Calculated properties

1. tetragonal Hf3Zr2Si4 (P41212, tetragonal): r²SCAN volume 18.0 A^3/atom
2. orthorhombic RaSb2O6 (Cmcm, orthorhombic): r²SCAN volume 13.8 A^3/atom
3. Hf2Zn (I4/mmm): r²SCAN volume 19.5 A^3/atom
4. hexagonal Zr10In3Bi3 (P-62m, hexagonal): r2SCAN+rVV10 volume 23.1 A^3/atom